Computed values

titanium nitride (001)/zircon-structured hafnium silicate (101) interface; r2SCAN+rVV10 (remark: this method failed a lab check: a work of adhesion's change between two substrates); work of separation W$_{sep}$ 1.26 J/m^2; adhesion energy W$_{ad}$ (capped at twice the metal's surface energy) 1.26 J/m^2; contact angle θ 107 deg